Calculated properties

With r2SCAN+rVV10, we obtain for CO adsorbed on Si(111), with one F on each top Si atom (coverage 0.87 per nm², intact) (remark: an idealized termination) a smallest interatomic distance between non-bonded adsorbate C and surface F atoms of 3.13 Å and a largest change in C-O bond length on adsorption of 0.000 Å.